{"formula": "BiAuCs₂", "sg": "Cmcm", "case": "(100) biaxial strain, ε∥ = +3%, ε⊥ = 0", "xc": "GAM", "mean electron mass [electron masses]": 0.19}
{"formula": "Be6CdHgSe8", "sg": "F-43m", "xc": "DFT (LDA)", "energy of formation [eV per atom]": -0.6}
{"formula": "CuLi₂AsS₄", "sg": "I4̄2m", "xc": "WC", "mean electron mass [electron masses]": 0.40}
{"formula": "BaLiZnAl", "sg": "R3m", "xc": "vdW-DF", "volume [Å³ per atom]": 27}
{"formula": "AlIrTiBe", "sg": "F4̄3m", "xc": "N12", "energy of formation [eV per atom]": -0.7}
{"formula": "Cu₂CsP", "sg": "I4₁/amd", "xc": "DFT (r2SCAN)", "density [g/cm³]": 4.027, "mean distance to the nearest neighbour [Å]": 2.544, "lattice constant a [Å]": 7.513, "lattice constant c [Å]": 8.504, "mean distance from the Cu site to its 2 nearest neighbours [Å]": 2.158}
{"formula": "Cu₃Au₂", "sg": "C2/m", "xc": "RPA@r2SCAN", "energy of formation [eV per atom]": -0.1}
{"formula": "InCo₂", "sg": "P6₃/mmc", "xc": "PET-OMat-S (machine-learned potential)", "remark": "without LO-TO splitting", "top optical phonon [cm⁻¹]": 255}
{"formula": "CoW₅", "sg": "Cmmm", "xc": "DFT (r2SCAN)", "density of states within about 0.2 eV of the Fermi level [states/eV per atom]": 0.526, "spin polarisation near the Fermi level [%]": 8.79, "largest spin moment on one atom [μB]": 1.834}
{"formula": "HgBr₂", "sg": "Cmc2₁", "xc": "optB88-vdW", "remark": "doubtful: it relaxed to a cell whose proportions differ from the given one's by over 8%", "lowest optical phonon at the zone centre (negative if imaginary) [cm⁻¹]": 14.35}
{"formula": "RuPt6Ni", "sg": "P4/mmm", "case": "on the lattice of RuIr6Ni", "xc": "AM05", "remark": "doubtful", "net moment [μB per atom]": 0.1}
{"formula": "BaPd2S4", "sg": "P21/m", "xc": "DFT-PBEsol", "mean electron mass [electron masses]": 1.02}